r²SCAN gives Co8Zn (I4/mmm) a stiffness matrix element C11 of 356 GPa, a stiffness matrix element C12 of 67.6 GPa, a stiffness matrix element C13 of 165 GPa, a stiffness matrix element C33 of 268 GPa, a stiffness matrix element C44 of 143 GPa and a stiffness matrix element C66 of 39.7 GPa.
r²SCAN gives ScIr2Ga2 (P4/mbm) a plasma frequency of 5.06 eV, an rms Fermi velocity ⟨v_F²⟩^(1/2) of 6.17 ×10⁵ m/s, a figure of merit ρ_0λ of 12.5 ×10⁻¹⁶ Ω m², a lowest plasma frequency ω_p of 4.86 eV, a largest principal plasma frequency of 5.42 eV and a ρ_0λ along the best axis of 9.96 ×10⁻¹⁶ Ω m².
r2SCAN+U shifted to the HSE06 gap predicts that MnGaMoO6 (P4_2nm) has a refractive index extrapolated to infinite wavelength of 2.75, a high-frequency dielectric constant of 7.59, an optical constant n at 589 nm of 3.27, a long-wavelength refractive-index anisotropy of 0.214, a birefringence (λ = 589 nm) of 0.244 and a photon energy at which the direct absorption coefficient reaches 1 μm⁻¹ of 1.57 eV.
r²SCAN gives Sc2MoInC (P4/mmm) a Sc 3d PDOS per atom integrated over occupied states of 1.8, a scandium 3d band centre (filled states only, Fermi level at zero) of -2.06 eV, a Mo 4d PDOS per atom integrated over occupied states of 5.2, a molybdenum 4d band centre (filled states only, Fermi level at zero) of -1.97 eV, an In 5s PDOS per atom integrated over occupied states of 1.2 and an indium 5s band centre (filled states only, Fermi level at zero) of -6.04 eV.